* Ag3ThI2Br6 (space group C2/m, #12): r²SCAN+rVV10 mean Bader charge (Ag) 0.51 e, mean Bader charge (Th) 2.45 e, mean Bader charge (I) -0.26 e, mean Bader charge (Br) -0.58 e
* NaCeTiO$_4$ (space group P4/nmm): r²SCAN+U mean Bader charge (Na) 0.89 e, mean Bader charge (Ce) 2.11 e, mean Bader charge (Ti) 2.31 e, mean Bader charge (O) -1.33 e
* CaNiP4O12 (space group C2/c): r²SCAN+U mean Bader charge (Ca) 1.68 e, mean Bader charge (Ni) 1.47 e, mean Bader charge (P) 3.88 e, mean Bader charge (O) -1.56 e
* Sc$_2$ZrInB (space group P4/mmm): r²SCAN mean Bader charge (Sc) 1.51 e, mean Bader charge (Zr) 1.35 e, mean Bader charge (In) -1.96 e, mean Bader charge (B) -2.41 e
* K$_4$Tl$_3$Cl$_8$ (space group C2/m): r²SCAN+rVV10 mean Bader charge (K) 0.84 e, mean Bader charge (Tl) 0.81 e, mean Bader charge (Cl) -0.73 e
* Rb$_2$Tl$_2$Se$_3$ (space group C2/m): r²SCAN+rVV10 mean Bader charge (Rb) 0.81 e, mean Bader charge (Tl) 0.54 e, mean Bader charge (Se) -0.90 e
* Y3CoNi (space group C2/m): r²SCAN mean Bader charge (Y) 1.17 e, mean Bader charge (Co) -1.97 e, mean Bader charge (Ni) -1.54 e
* Hf$_2$Pd$_9$Al (space group P4/mmm): r²SCAN mean Bader charge (Hf) 1.85 e, mean Bader charge (Pd) -0.59 e, mean Bader charge (Al) 1.60 e
* CeMgRuRh (space group Pmmm): r²SCAN mean Bader charge (Ce) 1.11 e, mean Bader charge (Mg) 1.55 e, mean Bader charge (Ru) -1.25 e, mean Bader charge (Rh) -1.41 e
* Ba$_2$PtGaN (space group P2$_1$/m): r²SCAN+rVV10 mean Bader charge (Ba) 1.27 e, mean Bader charge (Pt) -1.45 e, mean Bader charge (Ga) 0.60 e, mean Bader charge (N) -1.69 e
* Hf$_3$GeN (space group Cmcm): r²SCAN mean Bader charge (Hf) 1.30 e, mean Bader charge (Ge) -1.92 e, mean Bader charge (N) -1.98 e
* Y$_2$AgZnAs$_2$O$_2$ (space group P-4m2): r²SCAN mean Bader charge (Y) 2.14 e, mean Bader charge (Ag) -0.02 e, mean Bader charge (Zn) 0.56 e, mean Bader charge (As) -0.98 e, mean Bader charge (O) -1.43 e